crystal  symmetry  case  theory  remark  result
m-HfO2  -  vanadium-for-Hf substitution, charge -1, spin 1, about C1 symmetry, nucleus: O with 3 Hf at 2.12 to 2.18 Å and 1 V at 2.30 Å, 2.3 Å from the atom with the most spin  PBEsol on HSE06 geometries  -  isotropic hyperfine parameter a for ¹⁷O 1.60 MHz; ¹⁷O anisotropic hfi parameter (A∥ − a)/2 1.24 MHz; ¹⁷O nuclear quadrupole coupling e²Qq/h -0.49 MHz; ∫(ρ↑ − ρ↓) dV over the atom's Voronoi cell 0.000 electrons
corundum (Al2O3)  -  Ga-for-Al substitution complexed with a F-for-O substitution, charge 0, spin 1/2, about C1 symmetry, nucleus: O with 3 Al at 1.81 to 1.93 Å and 1 Ga at 2.25 Å, 2.25 Å from the atom with the most spin  DD-PBE0 on HSE06 geometries  this charge is never the stable one  isotropic hyperfine parameter a for ¹⁷O -76.9 MHz; ¹⁷O anisotropic hfi parameter (A∥ − a)/2 -9.37 MHz; ¹⁷O nuclear quadrupole coupling e²Qq/h 2.49 MHz; ∫(ρ↑ − ρ↓) dV over the atom's Voronoi cell 0.064 electrons
monoclinic ZrO2  P21/c  H at an interstitial site complexed with a Nb-for-Zr substitution, charge +1, spin 1/2, about C1 symmetry, nucleus: O with 1 H at 1.93 Å, 1 Nb at 2.05 Å and 2 Zr at 2.10 to 2.16 Å, 2.05 Å from the atom with the most spin  HSE06  -  isotropic hyperfine parameter a for ¹⁷O 2.32 MHz; ¹⁷O anisotropic hfi parameter (A∥ − a)/2 -3.91 MHz; ¹⁷O nuclear quadrupole coupling e²Qq/h -1.67 MHz; nuclear quadrupole coupling asymmetry η 0.38; ∫(ρ↑ − ρ↓) dV over the atom's Voronoi cell 0.032 electrons; p contribution to the site's PAW-sphere spin magnetisation 0.005 electrons
ordered Hf0.5Zr0.5O2  Pc  Y-for-Zr substitution, polar orthorhombic phase, Hf and Zr in alternate (001) planes, charge +1, spin 1, about C1 symmetry, nucleus: O with 1 Zr at 2.13 Å, 1 Hf at 2.19 Å and 1 Y at 2.38 Å, with the most spin  PBEsol on HSE06 geometries  a lower, rearranged state exists  isotropic hyperfine parameter a for ¹⁷O -9.91 MHz; ¹⁷O anisotropic hfi parameter (A∥ − a)/2 -36.9 MHz; ¹⁷O nuclear quadrupole coupling e²Qq/h -7.49 MHz; ∫(ρ↑ − ρ↓) dV over the atom's Voronoi cell 0.512 electrons